Simulation summary

crystal  space group  system  experimental value  method  remark  result
ordered Hf0.5Zr0.5S2  P2/m  +2% (100) biaxial strain, out-of-plane dimension fixed  -  WC  -  hole mass (harmonic mean over directions) 0.691 m_e
α-Bi2O5Se  -  biaxial ε∥ = -3%, (100) plane  -  r2SCAN+D3(BJ)  -  hole mass (harmonic mean over directions) 1.890 m_e; energy relative to the unstrained cell 10.90 meV/atom; mean in-plane stress, positive in tension -3.496 GPa
AlB2GaN4  Amm2  -  -  PBEsol  -  hole mass (harmonic mean over directions) 0.618 m_e; shear modulus (Hill average) 179.3 GPa; Young's modulus (Hill average) 439.4 GPa; Poisson's ratio (Hill average) 0.225; Vickers hardness (empirical estimate) 27.07 GPa
Cl3Ge2N3Zn2  R3  -  -  r2SCAN  -  hole mass (harmonic mean over directions) 1.371 m_e
AlCu2GaO4  P2/m  -  -  PBE+D2  doubtful  hole mass (harmonic mean over directions) 1.093 m_e
TiO2  Fd-3m  at 1.5 GPa  TiO2 (anatase, I41/amd) at ambient pressure: hole mass = 0.8 m_e (298 K)  GFN1-xTB (tight binding)  doubtful  hole mass (harmonic mean over directions) 2.227 m_e
tetragonal BTO  -  uniaxial ε_[001] = +1%, ε⊥ = 0  -  PBE  doubtful  hole mass (harmonic mean over directions) 1.296 m_e
In3Se2S  -  sheet  -  PBE  doubtful  hole mass (harmonic mean over directions) 3.700 m_e
InN6Sc4Y  Cm  -1.5% axial strain in the [010] direction  -  PBEsol  -  hole mass (harmonic mean over directions) 0.374 m_e; energy relative to the unstrained cell 2.833 meV/atom; uniaxial stress, positive in tension -5.010 GPa
SbScSeTe2  Cm  -  -  PBE+D3(BJ)  -  hole mass (harmonic mean over directions) 0.626 m_e
MgZn5O6  Cm  -1.5% biaxial strain in the (001) plane  -  PBEsol  -  hole mass (harmonic mean over directions) 0.639 m_e; energy relative to the unstrained cell 2.721 meV/atom; mean in-plane stress, positive in tension -2.448 GPa
PdPtS4O10  P-1  on the lattice of PdPtSe4O10  -  rVV10  doubtful  hole mass (harmonic mean over directions) 1.474 m_e
Al2LaO6Y  R32  -1.5% (0001) biaxial strain, out-of-plane dimension fixed  -  PBE  -  hole mass (harmonic mean over directions) 1.664 m_e; energy relative to the unstrained cell 8.012 meV/atom; mean in-plane stress, positive in tension -7.758 GPa
thallium hexachlorostannate  Fm-3m  biaxial ε∥ = -0.8%, (110) plane  -  PBE  doubtful  hole mass (harmonic mean over directions) 1.772 m_e
In4N5Y  I4/m  at the lattice parameters of YSc4N5  -  PBEsol  -  hole mass (harmonic mean over directions) 0.529 m_e
AlBiO6Sc2  R3  -  -  LDA  -  hole mass (harmonic mean over directions) 3.282 m_e
MoSeTe  -  2D slab  -  PBEsol  -  hole mass (harmonic mean over directions) 0.712 m_e
AsO4P  Pnma  -3% (100) biaxial strain, out-of-plane dimension fixed  -  GLLB-SC  -  hole mass (harmonic mean over directions) 2.300 m_e
indium monoselenide  -  2D slab, under an in-plane biaxial strain of -0.75%  -  PBE  -  hole mass (harmonic mean over directions) 3.112 m_e; energy relative to the unstrained cell 1.184 meV/atom; mean in-plane stress, positive in tension -0.499 N/m
Sc2InAlN4  Cmmm  +1% uniaxial strain along [100]  -  LAK  -  hole mass (harmonic mean over directions) 0.364 m_e; energy relative to the unstrained cell 1.287 meV/atom; uniaxial stress, positive in tension 3.808 GPa
Al2LaLu5O12  Cm  -  -  r2SCAN  doubtful  hole mass (harmonic mean over directions) 2.100 m_e
tetragonal barium peroxide  I4/mmm  -  -  LDA (VWN)  -  hole mass (harmonic mean over directions) 2.632 m_e
O8SiSn2Ti  P3m1  under 3 GPa pressure  -  PBE+U  -  hole mass (harmonic mean over directions) 3.040 m_e
La3NbO14TaY3  P1  -  -  PBE  -  hole mass (harmonic mean over directions) 1.888 m_e